Computed values

TiTaSi4 (F222), neutral Ti-on-Ta antisite, 36-atom cell | DFT-PBEsol | N(E) within ~0.4 eV of EF: 0.278 states/eV per atom